1. Si-doped monoclinic HfO<sub>2</sub> (P21/c) with 6.25% of cation sites substituted, clamped to the polar phase's (001) plane at +1% biaxial strain, in its own lowest orientation, one quasi-random Hf30Si2O64 cell: HSE06 on r2SCAN+rVV10 geometries (remark: not checked against measurements) calculated bandgap (counting any defect levels) 5.93 eV
2. wurtzite AlN containing 4.17 at.% boron relative to total cations, (0001) film at -2% biaxial strain, one quasi-random Al46B2N48 cell: PBEsol (remark: the same calculation in HSE06 missed its lab check) calculated bandgap (counting any defect levels) 4.45 eV
3. polar orthorhombic (Pca21) HfO2 with Ti on 9.38% of the cation sites, stress-free, one quasi-random Hf29Ti3O64 cell, uniform polarization reversal with the polar and spacer layers swapping roles: HSE06 on r2SCAN+rVV10 geometries calculated bandgap (at the transition state) 5.14 eV
4. Hf<sub>0.5</sub>Zr<sub>0.5</sub>O<sub>2</sub> in space group Pca2₁ (No. 29), (111) film at 0% biaxial strain, one quasi-random Hf16Zr16O64 cell, uniform polarization reversal with oxygen crossing the cation planes, through Pbcm: HSE06 on r2SCAN+rVV10 geometries calculated bandgap (at the transition state) 5.66 eV
5. charge-compensated La/Gd co-doped polar orthorhombic HfO<sub>2</sub> (Pca2_1) with La on 3.12% and Gd on 3.12% of cation sites and vacancies on 1.56% of O sites, stress-free, one quasi-random Hf30LaGdO63 cell: PBEsol (remark: not checked against measurements; 4f levels left out) calculated bandgap (counting any defect levels) 3.48 eV
6. V-doped t-ZrO<sub>2</sub> (P42/nmc) with 12.5% of cation sites substituted and 3.12% of cation sites vacant for charge compensation, stress-free, one quasi-random Zr27V4O64 cell: r2SCAN+rVV10 (remark: not checked against measurements; the tetragonal cell is distorted, and is tetragonal only on average) calculated bandgap (counting any defect levels) 2.41 eV
7. Sc/F co-substituted polar orthorhombic HfO<sub>2</sub>, Sc at 6.25% of the cation sublattice and F at 3.12% of the anion sublattice, stress-free, one quasi-random Hf30Sc2O62F2 cell, uniform polarization reversal through the tetragonal structure: HSE06 on r2SCAN+rVV10 geometries calculated bandgap (at the transition state) 6.34 eV
8. B-doped layered hexagonal Al<sub>0.75</sub>Sc<sub>0.25</sub>N (8.33% of cation sites, layers held flat), clamped to the wurtzite phase's (0001) plane at +2% biaxial strain, one quasi-random Al32Sc12B4N48 cell: HSE06 on r2SCAN+rVV10 geometries (remark: this method missed its lab check) calculated bandgap (counting any defect levels) 2.85 eV
9. the 180° domain wall on (21-30) in wurtzite AlN, an IDB* with a kink every 2½ cells, whose step moves those kinks, at +1% biaxial strain across the polar axis: r2SCAN+rVV10 (remark: not checked against measurements; small changes of the gap are unreliable) calculated bandgap (of a single domain, on the supercell's k-mesh) 4.68 eV, calculated bandgap (with the walls, on the supercell's k-mesh) 4.56 eV, ΔE<sub>v</sub> (relative to single domain) 0.09 eV, CBM shift with respect to the single domain -0.03 eV
10. polar orthorhombic (Pca21) HfO2 with Y on 3.12% of the cation sites and Ta on 3.12% of the cation sites, stress-free, one quasi-random Hf30YTaO64 cell, uniform polarization reversal with the polar and spacer layers swapping roles: HSE06 on r2SCAN+rVV10 geometries (remark: another path to the same state is lower) calculated bandgap (at the transition state) 5.84 eV
11. titanium-doped HfO<sub>2</sub>, antipolar orthorhombic phase (Pbca), dopant concentration 6.25% of cation sites, clamped to the polar phase's (111) plane at +3% biaxial strain, in its own lowest orientation, one quasi-random Hf30Ti2O64 cell: PBEsol (remark: not checked against measurements) calculated bandgap (counting any defect levels) 2.86 eV
12. polar orthorhombic (Pca21) HfO<sub>2</sub> with Ca on 3.12% of the cation sites and compensating vacancies on 1.56% of the O sites, clamped to the polar phase's (111) plane at -2% biaxial strain, in its own lowest orientation, one quasi-random Hf31CaO63 cell: r2SCAN+rVV10 (remark: not checked against measurements) calculated bandgap (counting any defect levels) 4.09 eV